When CCHCHCC adsorbed on Al/Ir-terminated IrAl(110) precovered with 15.6 Al per nm² (1.02 nm² cell) is calculated with rev-vdW-DF2 (remark: this method missed its lab check on clean surfaces; the surface itself rearranges), the formation energy (against CH4(g) and H2(g)) is 6.83 eV and the change in adsorption energy from the clean surface (positive if weaker) is -0.12 eV.

We ran a mean-field microkinetic model on r2SCAN+rVV10//rev-vdW-DF2 (worse than guessing on published processes) on thermal Ru ALD on Ru(0001) using Ru(C6H6)(chd) followed by CH3OH (doses: 10 Pa for 2 s then 100 Pa for 10 s, with 5 s purges, chd: 1,3-cyclohexadiene) (remark: this model missed its lab check; the model has no sink for the precursor's carbon, so any that stays limits growth; no growth of Ru, with solid C favoured; that may be false, as this functional puts deposition too far uphill; not yet steady; a gap in growth may be false, as a full layer can jam in the model) and found that its net Ru growth per cycle (100 °C) is 0.013 atoms/nm².

When C on Si's site next to interstitial C in 4H-SiC (space group P63mc) (4H polytype, charge +1, spin 1/2, on the quasi-cubic site of Si, about Cs symmetry, nucleus: C with 3 C at 1.40 to 1.47 Å, part of the defect, 1.4 Å from the atom with the most spin) is calculated with r2SCAN on HSE06 geometries, the net spin on the atom (in its Voronoi cell) is -0.008 electrons.

When an H interstitial near the interface of pseudomorphic In0.5Ga0.5As with InP(001) (1.1 Å into InP from interface 1, charge +1 configuration bonded to 1 P, charge -1 configuration bonded to 2 In) is calculated with r²SCAN (remark: one site in one model; one charge is only metastable; the same calculation in HSE06 missed its lab check), the transition level above valence band of In0.5Ga0.5As (0/-1) is 0.28 eV.

When a defect pair of aluminum-site hafnium and aluminum-site zirconium in 2H-AlN (charge -1, spin 1/2, about Cs symmetry, nucleus: Zr with 5 N at 2.11 to 2.67 Å, part of the defect and with the most spin) is calculated with PBEsol on HSE06 geometries (remark: not checked against measurements; the sign means little, as η is near 1), the quadrupole coupling eQVzz/h of ⁹¹Zr is 26.6 MHz.

When a surface Hf atom (bonded to 6 O, and to N of the adsorbate; 1.1 Å below the adsorbate-free surface's top heavy atom; one of 2 alike) beside the adsorbed product of the step O-H* + Ta(NMe2)5 → O-Ta(NMe2)4* + HNMe2 on hydroxylated m-HfO2(001) slab with 7.6 bridge-bonded OH per nm² of surface (surface concentration Γ = 0.95 nm⁻²) is calculated with r2SCAN ΔSCF on r2SCAN+rVV10 geometries (remark: its lab check passed, but had no case like this; its calibration, in a metal, may not carry over; the product may have lower forms; less sure for a transition metal in a compound), the core-level Hf 4f7/2 binding energy (from the vacuum level of the adsorbate-free surface, calibrated to one measured line) is 21.17 eV.

When CH3 adsorbed on Al-terminated RuAl(100) precovered with 1.9 tmm per nm² (1.07 nm² cell, tmm: trimethylenemethane) is calculated with r2SCAN+rVV10//rev-vdW-DF2 (remark: the same calculation in rev-vdW-DF2 missed its lab check on clean surfaces), the adsorption energy (negative if bound) is -2.19 eV and the change in adsorption energy from the clean surface (positive if weaker) is -0.06 eV.

We ran HSE06 on r2SCAN geometries on an In atom (bonded to 6 O; to 7 O without the defect; 2.56 Å from the defect) at an O vacancy (charge +2; the missing O was bonded to 3 In and 1 Ga; nearest metals In at 2.1 Å, In at 2.2 Å, In at 2.6 Å, Ga at 2.6 Å and In at 3.6 Å) in amorphous In-Ga oxide (In:Ga = 3:1) (remark: such values missed their lab check, which had only other elements; a learned potential made the glass; the sign means little, as η is near 1) and found that its quadrupole coupling C_Q of ¹¹⁵In is 187 MHz.